Simulation summary

## 2-cation-layer free-standing (0001) slab of hexagonal wurtzite ZnO (P63mc), bare, faces named by its polarization as cut
r2SCAN+rVV10 results
remark: not checked against measurements; the film left that phase as it relaxed, and what it became depends on the search
mean metal–ligand bond distance ⟨d⟩ in metal layer 1 numbered from the positive polar face: 1.873 angstrom
mean metal–ligand bond distance ⟨d⟩ in metal layer 2 numbered from the positive polar face: 1.873 angstrom

## pre-reaction complex of the gas-phase reaction WCl5 + HOSiH2OSiH2OH → W(OSiH2OSiH2OH)Cl4 + HCl, doublet; second reactant: a molecular model of a pair of neighbouring silanols; surface modeled: silica
ωB97X-D3(BJ) results
ΔS(298 K, 1 bar) relative to separated reactants: -183.5 J/(mol K)
Hirshfeld partial charge summed over the first reactant's atoms: -0.22 e
net spin population on the first reactant fragment: 0.98

## I2 adsorbed on the Al-terminated (110) surface of γ-TiAl
r2SCAN+rVV10//rev-vdW-DF2 results
remark: the same calculation in rev-vdW-DF2 missed its lab check; the slab's lower magnetic state isn't used
Ead (negative = bound): -1.33 eV
reaction energy of formation from gaseous HI and gaseous H2: -1.23 eV

## phosphosilicate glass (PSG) with P:Si = 1:8 (Si32P4O74 model), reaction Si-O + H2 → Si-H + H-O of one molecule with one Si-O bond, at one 1.62 Å bond picked as typical, with the attacked Si bonded to 4 O, and the leaving O to 2 Si at an angle of 137° to the bond
r2SCAN+rVV10 results
remark: the glass is a bond-switching model
computed Γ-point band gap of the cell before the molecule is introduced: 5.85 eV
computed Γ-point band gap of the supercell in the pre-reaction complex: 5.88 eV
computed Eg (Γ point, TS): 5.82 eV
computed supercell band gap at Γ in the product state: 5.78 eV

## bare (100) face of TiN, tricarbonyl(trimethylenemethane)ruthenium adsorbed on a full inhibitor layer of hexanethiol (bound by HexSH → C6H13S* + ½ H2; 5.6 per nm²), less one molecule per cell,, 1.78 nm² cell, gas at 10 Pa
transition-state theory on rev-vdW-DF2//r2SCAN+rVV10 results
remark: not checked against measurements; its electronic state is in doubt; with estimated vibrations
log10(equilibrium coverage) of the molecularly adsorbed species at 250 °C, as a fraction of sites and with reactions neglected: -9.7

## wurtzite CoO(0001) with 5.7 bridging OH per nm² (a model of cobalt's native oxide), reaction [C2H3O2]* + Hf(NMe2)4 → NMe2* + [C2H3O2]Hf(NMe2)3* (Hf(NMe2)4 = tetrakis(dimethylamido)hafnium) at a full inhibitor layer of acetic acid (bound by AcOH + OH* → C2H3O2* + H2O; 5.7 per nm²), less one molecule per cell,, 1.40 nm² cell, gas at 10 Pa
transition-state theory on optB88-vdW//r2SCAN+rVV10 results
remark: not checked against measurements; from a constrained structure, not a true saddle; other bonds change too; the product can fall back, so it assumes a further step that takes 1 s; the top may be a constrained point on the way into the layer; this method nearly closes the oxide's gap; with estimated vibrations
log10 of the site-normalised net rate (s⁻¹) at 150 °C, parallel reactions not considered: -24.7
log10 of the site-normalised net rate (s⁻¹) at 250 °C, parallel reactions not considered: -21.4
log10 of the site-normalised net rate (s⁻¹) at 350 °C, parallel reactions not considered: -19.2

## amorphous Si3N4, surface groups: 4.3 NH2/nm² + 4.3 NH/nm², reaction N-H* + PCl3 → N-PCl2* + HCl, 1.16 nm² cell
r2SCAN+rVV10 results
remark: not checked against measurements; its edge-sharing tetrahedra may be unusually reactive; one patch of a glass that a learned potential made; the adsorbed by-product has given its proton to another atom; the slab has a lower form
reaction energy before product desorption, relative to the separated reactants: -2.02 eV
product desorption energy: 1.32 eV

## C in Fd-3m, Si interstitial (Si_i), charge -1, 1 unpaired electron
r2SCAN + T-matrix results
remark: not checked against measurements; leaves out scattering by the defect's spin or reorientation
resonance frequency for phonon scattering: 8.1 THz

## (CH3)3CN-covered Mo(111), 1.2 nm² cell
rev-vdW-DF2 results
eΦ at an adsorbate coverage of 3.3 per nm²: 2.88 eV
adsorbate Bader charge, averaged over the adlayer, at 3.3 adsorbates/nm²: -0.95 e
eΦ at an adsorbate coverage of 4.2 per nm²: 2.96 eV
adsorbate Bader charge, averaged over the adlayer, at 4.2 adsorbates/nm²: -0.89 e

## dissociative electron capture by Si(NCO) in the gas phase to form Si⁻ and NCO
ωB97M-V//ωB97X-D3(BJ) results
remark: not checked against measurements
Eth (thermochemical, 0 K): 3.43 eV

## sapphire (Al2O3), Al-site Rh (RhAl), in its lowest form at each charge
hybrid DFT (HSE06) results
remark: not checked against measurements
defect relaxation volume for q = 0: 5.4 Å3
slope of the defect formation energy versus biaxial strain in the (001) plane (tensile positive) for charge state 0: -137 meV/%
formation energy change per unit tensile strain under [100] uniaxial stress, defect charge 0: -48 meV/%

## AlN(10-10), with one F on each top Al and one H on each top N, band of the N-H stretch of weakly hydrogen-bonded NH bonded to three Al (6 modes per cell), 0.9 nm² cell
r2SCAN+rVV10 results
avg. bond length (stretching bonds): 1.028 angstrom
bond-projected interatomic force constant in Cartesian coordinates: 37.4 eV/Å²
hydrogen-bonding distance r(H···F): 2.21 angstrom

## gas-phase dissociation Hf(MeCp)Me⁺ → HfMe⁺ + MeCp
ωB97M-V//ωB97X-D3(BJ) results
remark: not checked against measurements; spin-contaminated
energy change on dissociation at 0 K: 4.71 eV

## amorphous SiO2 with 4.1 OH groups/nm², Hf atom (in Cl2Hf; bonded to 2 Cl, and to 2 O of the surface) of the adsorbed product of the step O-H* + O-HfCl3* → (O)2HfCl2* + HCl (earlier: HfCl4 binds at O-H and loses Cl as HCl), coverage 0.69 per nm²
r2SCAN ΔSCF on r2SCAN+rVV10 geometries results
remark: not checked against measurements; one small patch, and a learned potential made the glass; the surface is metastable, as it has a lower form; the product may have lower forms; less sure for a transition metal in a compound
Hf 4f7/2 binding energy shift relative to Hf bonded to 4 Cl in gas-phase HfCl4: -0.95 eV
initial-state component of the Hf 4f7/2 binding energy shift with respect to Hf coordinated by 4 Cl atoms in gaseous HfCl4: -0.53 eV
Hf 4f7/2 final-state shift (screening part only) vs. Hf bonded to 4 Cl in HfCl4(g): -0.42 eV

## 4H-SiC, carbon divacancy (VC–VC), on the quasi-cubic site of C and the quasi-cubic site of C, net spin 1 μB at charge +1 and 0 μB at charge 0
HISS results
remark: such values missed their lab check
emission FWHM at 0 K for electron capture in charge state +1: 0.43 eV
photoluminescence linewidth at 0 K for recombination of a valence-band hole with the defect in charge state 0: 0.41 eV

## Si–Si bond breaking by F⁻ attack on Si(OH)F2-SiH3 in water (cluster model for Si), 3 further explicit waters, etchant at 1 mol/L, an alternative to the lowest path found, associative path
ωB97M-V/SMD//B3LYP-D4 results
remark: this method missed its lab check
maximum Gibbs energy rise from the reactants or any minimum to a later transition state at 25 °C: 72.4 kJ/mol

## H-covered bcc W(110) (7.9 H/nm², random deposition followed by annealing), mean of 2 samples, 114 Å² surface cell
PBEsol with spin–orbit coupling + Boltzmann transport results
remark: the same calculation in r2SCAN missed its lab check
1 − p, with p the Fuchs specularity parameter (0 for specular reflection): 0.256
excess resistivity × film thickness per surface, thick-film limit, mean over current directions: 4.03 μΩ cm nm
(ρ − ρ_bulk)·d per surface of a thick film, current parallel to [001]: 3.54 μΩ cm nm
(ρ − ρ_bulk)·d per surface of a thick film, current parallel to [1-10]: 4.54 μΩ cm nm

## gaseous LaMe⁻, anion of: methyllanthanum
ωB97M-V//ωB97X-D3(BJ) results
ground-state spin multiplicity (2S + 1): 2

## H-terminated Si(001)-(2×1) except at the reaction site, reaction C2H2(g) → C2H2* (addition to dangling bonds; one C atom bonds to each site) at the two atoms of one dimer (bare Ge and bare Ge), 2.36 nm² cell
transition-state theory on ωB97M-V//r2SCAN+rVV10 with a CCSD(T) cluster correction results
remark: r2SCAN+rVV10 missed its lab check on barriers
log10 of the rate in s⁻¹ per unoccupied site for gas-phase reactant at 1 Torr crossing the barrier at 400 °C: 2.8
log10 of the rate in s⁻¹ per unoccupied site for gas-phase reactant at 1 Torr crossing the barrier at 600 °C: 2.8
log10 of the rate in s⁻¹ per unoccupied site for gas-phase reactant at 1 Torr crossing the barrier at 800 °C: 2.9
log10 of the rate in s⁻¹ per unoccupied site for gas-phase reactant at 1 Torr crossing the barrier at 1000 °C: 3.0
log k (base 10, s⁻¹) referenced to the adsorbed state, T = 400 °C: 9.0
log k (base 10, s⁻¹) referenced to the adsorbed state, T = 600 °C: 9.7

## wurtzite Al0.75Sc0.25N with Zn on 8.33% of the cation sites and Zr on 8.33% of the cation sites, stress-free, one quasi-random Al28Sc12Zr4Zn4N48 cell, single domain
r2SCAN+rVV10 results
clamped-ion piezoelectric coefficient e33: -0.57 C/m²
internal-strain term of e33: 3.17 C/m²
unrelaxed-ion elastic constant C33: 361 GPa

## amorphous phase of HfO2, reaction Hf-O + HF → Hf-F + H-O of one molecule with one Hf-O bond, at one 2.01 Å bond picked as typical, with the attacked Hf bonded to 5 O, and the leaving O to 3 Hf at angles of 104° and 137° to the bond, before the molecule comes
r2SCAN+rVV10 results
remark: a learned potential made the glass
net atomic charge on the attacked Hf (Bader): 2.60 e
Bader charge on the leaving O atom: -1.30 e

## amorphous 10:1:1 indium-gallium-zinc oxide, In atom (bonded to 5 O; 2.79 Å from the defect) at an O vacancy holding one H (charge -1; as H on metal; the missing O was bonded to 3 In; nearest metals Ga at 1.6 Å, In at 2.1 Å, In at 2.1 Å, In at 2.2 Å and In at 3.9 Å)
HSE06 on r2SCAN geometries results
remark: such values missed their lab check, which had only other elements; a learned potential made the glass; it may ionize in a larger cell; metals trap two of the electrons, and in HSE06 such forms are almost never as stable as charge +1
QCC C_Q for In-115: -186 MHz

## intermediate in the aqueous oxidation of the Si-Si bond of Si(OH)F-Si on an edge of a ten-atom cage cut from silicon and capped with H, as on a (100) face (a cluster model of silicon) by HO2⁻, 3 further explicit waters, etchant at 1 mol/L, multistep oxidation; at this point: adduct
ωB97M-V/SMD//B3LYP-D4 results
Si(central)–Si(leaving) Wiberg index: 0.86
central Si atomic charge (IAO): 1.21 e
IAO charge on the leaving Si: -0.04 e

## Si3N4 on polar Al0.25Ga0.75N surfaces, N atom (bonded to 1 H at 1.02 Å and 2 Si at 1.77 to 1.80 Å; 1.8 Å into the amorphous Si3N4 from the interface at the N face (000-1) of Al0.25Ga0.75N) in a stack
r2SCAN ΔSCF on HSE06 geometries results
remark: atoms' shifts narrowly missed their lab check; one small model of the interface; includes this model's interface dipole
core-level shift (CLS) of N 1s from its mean binding energy at interior sites of the Al0.25Ga0.75N: 0.88 eV